DFT results

rock salt-type AlN:Be,Sn (12.5% Be, 12.5% Sn, relative to all cations), σ = 0, single SQS configuration, Al36Be6Sn6N48; DFT (PBEsol) (remark: the same calculation in r2SCAN+rVV10 missed its lab check); energy relative to the wurtzite phase 310.4 meV per formula unit